Task: estimate the DFT-LDA result for BeCdSi2As4 in No. 82.
Answer: volume 21 Å³ per atom

Q: What does r2SCAN meta-GGA give for Ba2GaTaO6 in Fm-3m?
A: The volume is 13 Å³ per atom.